Calculated properties

Q: What does r2SCAN+rVV10 give for a Ta<sub>3</sub>Ir<sub>4</sub>Al<sub>2</sub>Sb<sub>3</sub>(102) slab (No. 42) (remark: may be polar)?
A: The specific surface energy is 2.28 J m⁻².

Q: What does HSE06 with spin-orbit coupling give for Sr<sub>3</sub>Pd<sub>2</sub>O<sub>5</sub> (No. 71)?
A: The minimum direct gap minus fundamental gap from HSE06 with spin-orbit coupling is 0.09 eV and the HSE06 band gap reduction due to spin-orbit coupling is -0.01 eV.